Computed values

SrBiF5 [C2/c], electrons by r²SCAN+SOC -> S at carrier concentration 1e+18 cm⁻³ and T = 600 K -768 μV K⁻¹, S at carrier concentration 1e+19 cm⁻³ and T = 600 K -569 μV K⁻¹, S at carrier concentration 1e+20 cm⁻³ and T = 600 K -371 μV K⁻¹, S at carrier concentration 1e+21 cm⁻³ and T = 600 K -175 μV K⁻¹
sodium orthoantimonate (Na3SbO4) [P2/c], holes by HSE06+SOC (remark: The holes are so heavy that they may hop rather than move in bands, which the calculation assumes) -> S at carrier concentration 1e+18 cm⁻³ and T = 600 K 846 μV K⁻¹, S at carrier concentration 1e+19 cm⁻³ and T = 600 K 648 μV K⁻¹, S at carrier concentration 1e+20 cm⁻³ and T = 600 K 450 μV K⁻¹, S at carrier concentration 1e+21 cm⁻³ and T = 600 K 249 μV K⁻¹